DFT results

With r²SCAN, we obtain for Pd4PtZn5 (P4/mmm) a states at the Fermi level of 0.20 per eV per atom.

With r²SCAN, we obtain for Ni₃Ca₂Si₂ (C2/m) a states at the Fermi level of 0.49 per eV per atom.

With r²SCAN, we obtain for Rh₂NiMn (P4/mmm) a states at the Fermi level of 0.90 per eV per atom.

Calculations on Ni₁₃Co₃ (Amm2) with r²SCAN yield a states at the Fermi level of 1.31 per eV per atom.

With r²SCAN, we obtain for Fe₃Ta₇B₈ (P6/mmm) a states at the Fermi level of 0.23 per eV per atom.

Calculations on BiCu₂Y₂ (P4/mbm) with r²SCAN yield a states at the Fermi level of 0.43 per eV per atom.

Calculations on NiCo₅ (Amm2) with r²SCAN yield a states at the Fermi level of 0.77 per eV per atom.

Calculations on Ca₂SrSi₆ (C2/m) with r²SCAN yield a states at the Fermi level of 0.16 per eV per atom.

Calculations on Pt₆PdGe (Fmmm) with r²SCAN yield a states at the Fermi level of 1.17 per eV per atom.

With r²SCAN, we obtain for Zn₄SrBa (Immm) a states at the Fermi level of 0.69 per eV per atom.

With r²SCAN, we obtain for GaAuTi₆ (Pm3̄) a states at the Fermi level of 1.00 per eV per atom.

Calculations on AgCu₂Ca₂ (C2/c) with r²SCAN yield a states at the Fermi level of 0.39 per eV per atom.

With r²SCAN, we obtain for Ga₂PdBa₈ (C2/m) a states at the Fermi level of 0.60 per eV per atom.

With r²SCAN, we obtain for TaAg₂LaBa₂O₈ (P4/mmm) a states at the Fermi level of 0.11 per eV per atom.

With r²SCAN, we obtain for GaNi₄La (Cmmm) a states at the Fermi level of 0.38 per eV per atom.

With r²SCAN, we obtain for Sn₄CuNi₃La₂ (P4̄m2) a states at the Fermi level of 0.50 per eV per atom.

With r²SCAN, we obtain for AgBa₅Si₂ (I4/mcm) a states at the Fermi level of 0.66 per eV per atom.

With r²SCAN, we obtain for Sn₄PtY (Cmcm) a states at the Fermi level of 0.44 per eV per atom.

With r²SCAN, we obtain for Ga₃Ni₅Ge₂ (Cmcm) a states at the Fermi level of 0.36 per eV per atom.

Calculations on Nb₁₄S₅ (Pnma) with r²SCAN yield a states at the Fermi level of 0.50 per eV per atom.

With r²SCAN, we obtain for MgY₂La (P4mm) a states at the Fermi level of 0.79 per eV per atom.

With r²SCAN, we obtain for Al₅In (C2/m) a states at the Fermi level of 0.38 per eV per atom.

Calculations on GaPtScGe (C2/m) with r²SCAN yield a states at the Fermi level of 0.40 per eV per atom.

With r²SCAN, we obtain for Pd₃MnLa₂P₄ (P4̄m2) a states at the Fermi level of 0.32 per eV per atom.

Calculations on Ti3SnH2 (Ama2) with r²SCAN yield a states at the Fermi level of 0.57 per eV per atom.

Calculations on La5NiAg4 (P4/mmm) with r²SCAN yield a states at the Fermi level of 0.87 per eV per atom.

Calculations on Ir₆MgSi₄ (P6̄m2) with r²SCAN yield a states at the Fermi level of 0.28 per eV per atom.

With r²SCAN, we obtain for Nb2Cu3Zn (P63/mmc) a states at the Fermi level of 0.73 per eV per atom.

Calculations on Ca2NiCu4Ga3 (P-4m2) with r²SCAN yield a states at the Fermi level of 0.47 per eV per atom.

Calculations on ZnIn6Ga (Amm2) with r²SCAN yield a states at the Fermi level of 0.41 per eV per atom.

With r²SCAN, we obtain for Al₆Ga₅ (C2/m) a states at the Fermi level of 0.37 per eV per atom.

With r²SCAN, we obtain for Mg6ZnGa (Amm2) a states at the Fermi level of 0.32 per eV per atom.